DFT results

r2SCAN gives tetragonal BiGa2S4 (101) (P4/nnc) (terminated by half a plane of S, with half a plane of Ga, half a plane of S, S, Ga, S and Bi beneath) a depth of empty surface states below the conduction band minimum of 0.33 eV and a direction-averaged surface stress (tensile positive) of 0.0 N/m.

r2SCAN gives rhombohedral LaGaO3 (10-11) (R-3c) (terminated by half a plane of LaO, with O beneath) a depth of empty surface states below the conduction band minimum of 0.59 eV and a direction-averaged surface stress (tensile positive) of 0.5 N/m.

r2SCAN predicts that monoclinic Sr2Ag(AsO4)2 (010) (C2/m) (terminated by half a plane of O, with Sr2AgAs2O4 beneath) has a depth of empty surface states below the conduction band minimum of 0.30 eV and a direction-averaged surface stress (tensile positive) of 0.8 N/m.

r2SCAN+U gives monoclinic CuNiO2 (100) (C2/m) (O-terminated, with CuNi beneath) a depth of empty surface states below the conduction band minimum of 0.27 eV and a direction-averaged surface stress (tensile positive) of 1.3 N/m.

r2SCAN+rVV10 predicts that the (10-12) surface of BaAgSb (P63/mmc) (ending in AgSb over 2 Ba) has a depth of empty surface states below the conduction band minimum of 0.11 eV and a direction-averaged surface stress (tensile positive) of 0.1 N/m.

r2SCAN+rVV10 predicts that tetragonal Sr5Bi2O2 (102) (P4/mmm) (terminated by half a plane of Sr, with Sr and Sr beneath) has a depth of empty surface states below the conduction band minimum of 0.49 eV and a direction-averaged surface stress (tensile positive) of 0.4 N/m.

r2SCAN gives tetragonal InAlP2 (110) (I-42d) (P-terminated, with InAl beneath) a depth of empty surface states below the conduction band minimum of 0.32 eV and a direction-averaged surface stress (tensile positive) of 0.5 N/m.

r2SCAN gives tetragonal AgCu2TaS4 (100) (P-42m) (terminated by half a plane of Cu, with 2 S beneath) a depth of empty surface states below the conduction band minimum of 0.36 eV and a direction-averaged surface stress (tensile positive) of 0.0 N/m.

r2SCAN predicts that delafossite AgAlO2 (01-15) (R-3m) (terminated by half a plane of Ag, with O beneath) has a depth of empty surface states below the conduction band minimum of 0.44 eV and a direction-averaged surface stress (tensile positive) of 1.2 N/m.

r2SCAN gives cubic ZnTa2N4 (111) (Fd-3m) (terminated by half a plane of Ta, with Zn beneath) a depth of empty surface states below the conduction band minimum of 0.34 eV and a direction-averaged surface stress (tensile positive) of -2.1 N/m.

r2SCAN+U gives monoclinic Cs2NaMnF6 (100) (C2/m) (Cs-terminated, with F and Cs beneath) a depth of empty surface states below the conduction band minimum of 0.14 eV and a direction-averaged surface stress (tensile positive) of 0.3 N/m.

r2SCAN+U+rVV10 predicts that trigonal Ni(OH)2 (01-13) (P-3m1) (terminated by 0.5 H (out of NiH2), with half a plane of O, Ni0.5H0.5 (out of NiH2), half a plane of O, half a plane of O, Ni0.5H1.5 (out of NiH2), half a plane of O, O, NiH1.5 (out of NiH2) and O beneath) has a depth of empty surface states below the conduction band minimum of 0.59 eV and a direction-averaged surface stress (tensile positive) of 0.4 N/m.

r2SCAN gives rhombohedral BaTa2V2O11 (0001) (R-3m) (terminated by half a plane of Ba, with O beneath) a depth of empty surface states below the conduction band minimum of 0.10 eV and a direction-averaged surface stress (tensile positive) of 0.2 N/m.

r2SCAN gives the (100) surface of zinc-blende AlAs (F-43m) (ending in half a plane of Al over As) a depth of empty surface states below the conduction band minimum of 0.58 eV and a direction-averaged surface stress (tensile positive) of -0.1 N/m.

r2SCAN predicts that the (010) surface of La3BiO3 (C2/m) (ending in La3BiO3 over La3BiO3) has a depth of empty surface states below the conduction band minimum of 0.47 eV and a direction-averaged surface stress (tensile positive) of -0.2 N/m.

r2SCAN+rVV10 gives tetragonal Al2BiSb (110) (I-42d) (Al2BiSb-terminated, with Al2BiSb beneath) a depth of empty surface states below the conduction band minimum of 0.35 eV and a direction-averaged surface stress (tensile positive) of 0.6 N/m.